{"compound": "amorphous SiO2 surface bearing 4.1 OH groups per nm²", "system": "reaction O-H* + RuCpEt(CO)2 → O-RuEt(CO)2* + CpH (RuCpEt(CO)2 = dicarbonyl(cyclopentadienyl)(ethyl)ruthenium), lateral cell area 1.45 nm², under 10 Pa of gas", "method": "transition-state theory on optB88-vdW//r2SCAN+rVV10", "remark": "r2SCAN+rVV10 missed its lab check on sticking probabilities; one patch of a glass that a learned potential made; the adsorbed and transition states count from slightly different forms of the surface; the reference surface relaxed to a lower form; the slab has a lower form; with estimated vibrations", "common logarithm of the forward reaction rate coefficient (per second, from the adsorbed state) at 250 °C": 0.9}
{"compound": "diamond cubic Si", "space_group": "Fd-3m", "system": "interstitial B, charge 0, spin 1/2, about Cs symmetry, nucleus: Si with 1 B at 2.02 Å and 3 Si at 2.35 to 2.38 Å, 2.02 Å from the atom with the most spin", "method": "HSE", "remark": "this charge is never the stable one", "Voronoi spin population of the atom [electrons]": 0.012, "spin-up minus spin-down s occupation in the atom's PAW sphere [electrons]": 0.002, "p-projected spin magnetization within the atom's PAW sphere [electrons]": -0.004, "d-projected spin magnetization within the atom's PAW sphere [electrons]": 0.005}
{"compound": "one Co atom on free-standing monolayer 1H-WSe2 with a vacancy of one W and three of its Se neighbours (cut from the upper face)", "system": "at the transition state for passing through", "method": "r2SCAN+rVV10", "ΔE_def(sheet) [eV]": 1.17}
{"compound": "amorphous Al2O3 with 7.2 OH per nm²", "system": "reaction C3H9OSi* + H* → C3H10OSi at a full inhibitor layer of (diethylamino)trimethylsilane (bound by SiMe3(NEt2) + H* → SiC3H9* + C4H11N; 2.7 per nm²), 1.11 nm² cell", "method": "transition-state theory on r2SCAN+rVV10", "remark": "this method missed its lab check on layers' densities and losses; one patch of a glass that a learned potential made; the slab has a lower form", "Arrhenius activation energy of the forward reaction at 250 °C [eV]": 0.36, "logarithmic forward prefactor log10(νf/s⁻¹) at 250 °C": 13.0, "log10(kf/s⁻¹) at 250 °C": 9.5, "log10 of the rate constant of the reverse reaction in s⁻¹ at 250 °C": 12.4, "Arrhenius activation energy for product desorption into the gas phase at 250 °C [eV]": 0.99, "log10 of the pre-exponential factor for product desorption in s⁻¹ at 250 °C": 18.6}
{"compound": "amorphous ZrO2", "system": "one N2 molecule, at one cell's lowest site, centred 2.19 Å from the nearest atom of the undisturbed glass, closest contact N to O 2.28 Å, at rest", "method": "r2SCAN+rVV10", "remark": "a learned potential made the glass; for the intact gas, which may also react with the glass", "molecular Bader charge [e]": -0.15, "bond distance within the molecule [Å]": 1.117, "greatest distance moved by any atom of the glass [Å]": 0.44, "strain energy of the glass network [eV]": 0.50}
{"compound": "gas-phase dissociative electron attachment e⁻ + MoO(NMe2)2 → Mo(NMe2)2⁻ + O", "method": "PBE0-D3(BJ)//ωB97X-D3(BJ)", "remark": "not checked against measurements", "0 K thermochemical threshold energy [eV]": 6.11}
{"compound": "Al1 Co1", "space_group": "Pm-3m", "system": "suspended 1.27 nm diameter [100]-oriented nanowire, 32 atoms per unit cell, composition Al16Co16", "method": "GGA-PBEsol", "remark": "not checked against measurements", "E − E_bulk per atom at 0 K [eV per atom]": 0.624, "energy relative to bulk, normalised to the nominal surface area (T = 0 K) [J/m²]": 2.83}
{"compound": "gamma-TiAl", "space_group": "P4/mmm", "method": "RPBE", "remark": "not checked against measurements", "ρ₀λ product along a (constant mean free path approximation) [×10⁻¹⁶ Ω m²]": 8.50, "resistivity–mean free path product for transport along c, constant-λ approximation [×10⁻¹⁶ Ω m²]": 10.6, "direction-averaged ρ₀λ product (constant mean free path approximation) [×10⁻¹⁶ Ω m²]": 9.10}
{"compound": "polar Pca2₁ Hf0.5Zr0.5O2 containing Al on 6.25% of cation sites together with compensating O-site vacancies on 1.56% of O sites", "system": "(001)-oriented film at -2% biaxial strain, single Hf15Zr15Al2O63 special quasirandom structure", "method": "LDA", "remark": "not checked against measurements", "average clamped static dielectric constant": 23.2, "static dielectric constant perpendicular to the film plane at constant strain": 27.2, "one third of the trace of the optical dielectric tensor": 5.23, "static dielectric constant along the long a axis at fixed strain": 19.3, "low-frequency dielectric constant along [010], clamped cell": 23.3, "κ along the polar axis c (static, fixed strain)": 27.2}
{"compound": "an isolated pair of neutral H and Ga atoms", "system": "lowest electronic state found, relative to the separate atoms", "method": "scalar-relativistic ωB97M-V", "remark": "not checked against measurements", "V(r = 0.25 Å) [eV]": 414.2, "V(r = 0.3 Å) [eV]": 267.1, "V(r = 0.35 Å) [eV]": 179.9, "V(r = 0.4 Å) [eV]": 126.1, "V(r = 0.45 Å) [eV]": 91.47, "V(r = 0.5 Å) [eV]": 68.22}
{"compound": "cyclo[C(CH2CH3)(O)CHCHCHCHCH](ads) → CH3CH2C(O)CHCHCHCHCH(ads) on Mo(110)", "method": "harmonic transition-state theory on r2SCAN+rVV10//rev-vdW-DF2", "remark": "the same calculation in rev-vdW-DF2 missed its lab check on barriers", "log10 of the forward rate constant in s⁻¹ at 200 °C": 9.0, "log10 of the forward rate constant in s⁻¹ at 300 °C": 9.7, "log10 of the forward rate constant in s⁻¹ at 400 °C": 10.2, "log10(k_rev/s⁻¹) at 300 °C": 3.6}
{"compound": "B(O2)(OH)3²⁻ ion in water solution", "system": "tetrahedral, singlet, ligand bound by 1 O; ligand, in any protonation state: peroxide", "method": "B3LYP-D4/C-PCM with no outer waters", "highest normal-mode frequency (harmonic) [cm⁻¹]": 3833}
{"compound": "polar orthorhombic ZrO2 (space group 29) with a cation-site Ge fraction of 6.25%", "system": "coherent with the (111) plane of the polar phase at -2% biaxial strain, in its own most stable orientation, one SQS supercell (Zr30Ge2O64)", "method": "HSE06 on r2SCAN+rVV10 geometries", "remark": "not checked against measurements", "calculated band gap (counting any defect levels) [eV]": 5.5}
{"compound": "Sc-doped monoclinic ZrO2 (P21/c) with 6.25% of cation sites doped, charge-compensating O vacancies on 1.56% of O sites and uncompensated O vacancies on a further 1.56%", "system": "zero external stress, random alloy modelled by one Zr30Sc2O62 SQS", "method": "HSE06 on r2SCAN+rVV10 geometries", "remark": "not checked against measurements", "relative energy with respect to the ferroelectric Pca2_1 phase [meV per formula unit]": -56.1}
{"compound": "•Ge≡Ge3 defect near the GeO2/Ge(001) interface", "system": "z = 1.4 Å into Ge, with z = 0 at interface 2", "method": "HSE", "remark": "one site in one model", "total spin magnetic moment (q = +1) [Bohr magnetons]": 0.00, "nearest-neighbour distance of the Ge atom (Ge–Ge), q = +1 [Å]": 2.48, "intrinsic atomic orbital charge, Ge atom, q = +1 [e]": 0.35}
{"compound": "amorphous HfO2 with 6.7 OH per nm²", "system": "MoCl5 adsorbed on a full inhibitor layer of ethanol (bound by EtOH + OH* → C2H5O* + H2O; 5.9 per nm²), 1.19 nm² cell", "method": "optB88-vdW//r2SCAN+rVV10", "remark": "not checked against measurements; one patch of a glass that a learned potential made", "adsorption energy of the intact molecule, negative when bound [eV]": -0.91}
{"compound": "HfCp2Me2 adsorbed on bare θ-TaN(0001), ending in Ta", "system": "coverage 1.12 per nm², reacted: split into HfC11H13 (on Ta) and CH3 (on Ta), 2 Hf-C bonds opened and 1 Hf-H bond formed", "method": "rev-vdW-DF2", "remark": "the same calculation in r2SCAN+rVV10 missed its lab check; the surface is metastable, as it has a lower form; other products may be lower", "reactive adsorption energy from the gas (negative if exothermic) [eV]": -4.56}
{"compound": "CH3I adsorbed on Si-terminated C54-TiSi2(111)", "method": "detailed balance with unit sticking on rev-vdW-DF2", "remark": "this method missed its lab check on binding energies", "log10 of the desorption rate constant in s⁻¹ at 200 °C": 9.8, "log10 of the desorption rate constant in s⁻¹ at 300 °C": 10.6, "log10 of the desorption rate constant in s⁻¹ at 400 °C": 11.2}
{"compound": "strained Si0.75Ge0.25(001)-(2×1):H, lattice-matched in plane to Si (strain −1.0%)", "system": "reaction PH3(g) + H* → PH2* + H2(g) (exchange with a surface group; the two bonds swap partners) at a surface Si atom, in-plane supercell area 2.36 nm²", "method": "r2SCAN+rVV10", "remark": "one random arrangement of the alloy", "ZPE(TS) − ZPE(adsorbed state) [eV]": -0.09, "zero-point correction to ETS, with the separated reactants as the zero of energy [eV]": -0.05, "ZPE(adsorbed state before reaction) − ZPE(separated reactants) [eV]": 0.05, "change in zero-point energy from the separated reactants to the separated products [eV]": -0.10}
{"compound": "non-crystalline Si3N4 with 4.3 surface NH2 and 4.3 surface NH per square nanometer", "system": "reaction Ru(tmm)(CO)3 → Ru(tmm)(CO)2* + CO (Ru(tmm)(CO)3 = tricarbonyl(trimethylenemethane)ruthenium) at a full inhibitor layer of acetylacetone (enol) (bound by Hacac + NH2* → C5H7O2* + NH3; 3.4 per nm²), less one molecule per cell,, lateral cell area 1.16 nm², under 10 Pa of gas", "method": "transition-state theory on rev-vdW-DF2//r2SCAN+rVV10", "remark": "not checked against measurements; from a constrained structure, not a true saddle; its edge-sharing tetrahedra may be unusually reactive; one patch of a glass that a learned potential made; the slab has a lower form; with estimated vibrations", "log₁₀ of the net reaction rate per surface site (s⁻¹) at 150 °C, side reactions ignored": -17.0, "log₁₀ of the net reaction rate per surface site (s⁻¹) at 250 °C, side reactions ignored": -13.7, "log₁₀ of the net reaction rate per surface site (s⁻¹) at 350 °C, side reactions ignored": -11.5}
{"compound": "the gas-phase reaction SiFI3 → SiFI + I2", "method": "transition-state theory on PBE0-D3(BJ) with Lindemann falloff", "remark": "the same calculation in ωB97M-V missed its lab check on main-group rates", "log10 k(T, p) in s⁻¹ for T = 300 °C, p = 100 Pa, bath gas N2": -12.8}
{"compound": "a free-standing (100) film of 5 cation layers cut from rutile (P42/mnm) TiO2", "system": "bare", "method": "r2SCAN+rVV10", "remark": "this method missed its lab check", "(d_1,2 − d_bulk)/d_bulk for cation planes numbered from the surface (mean over both sides of the slab) [%]": -2.3, "(d_2,3 − d_bulk)/d_bulk for cation planes numbered from the surface (mean over both sides of the slab) [%]": 1.0}
{"compound": "the reaction SiH3Cl* → SiH2Cl* + H* on Si-terminated tetragonal MoSi2(112)", "method": "harmonic transition-state theory on r2SCAN+rVV10//rev-vdW-DF2", "remark": "the same calculation in rev-vdW-DF2 missed its lab check on barriers", "log10 of the forward rate constant in s⁻¹ at 200 °C": 8.3, "log10 of the forward rate constant in s⁻¹ at 300 °C": 8.8, "log10 of the forward rate constant in s⁻¹ at 400 °C": 9.2, "log10 of the backward rate constant in site⁻¹ s⁻¹ at 300 °C and unit coverages": -1.3, "log10 of the fraction of gas-phase collisions with the surface that lead to reaction at 300 °C": -3.4}
{"compound": "diffusion of subsurface N toward the Cu(100) surface", "system": "N coverage 1.7 nm⁻², lowest-energy subsurface site (depth ≤ 2.15 Å) → lowest-energy adsorption site", "method": "rev-vdW-DF2 + harmonic transition-state theory", "lg(k/s⁻¹) at 200 °C": 12.2, "lg(k/s⁻¹) at 300 °C": 12.3, "lg(k/s⁻¹) at 400 °C": 12.5}